Calculated properties

With r²SCAN, we obtain for an O atom (bonded to 1 In and 2 Ga; 2.84 Å from the defect) at interstitial H (charge +1; as a hydroxyl; nearest metals Ga at 2.5 Å, Zn at 2.5 Å, Ga at 2.7 Å, Ga at 3.4 Å and In at 3.4 Å) in a-InGaZnO4 (cooling rate 270 K/ps) (remark: not checked against measurements; a learned potential made the glass; without the cell's charged background, about 0.2 eV higher per unit of positive charge; with the core hole its sign may differ) an initial-state O 1s binding-energy shift (relative to its element's mean in the defect-free film) of 0.42 eV and an initial-state O 1s binding-energy shift (relative to the same atom without the defect) of 0.15 eV.